DFT results

At the RPBE+D3 level, a (100) surface slab of CsCNS (thickness ≈ 8 Å) shows an electron affinity of 1.36 eV. According to PBEsol, a (11-20)-oriented surface of hexagonal MgKAs (#186) (t$_{film}$ = 6.7 Å) has an electron affinity of 3.05 eV. At the LDA level, a (11-20)-oriented surface of rhombohedral Zn$_2$Hg$_3$Se$_2$Te$_3$ (#160) (t$_{film}$ = 8.9 Å) shows an electron affinity of 4.30 eV. At the RPBE level, a (0 1 0)-oriented surface of monoclinic GaCuSeTe (#9) (t$_{film}$ = 12.5 Å) shows an electron affinity of 3.74 eV.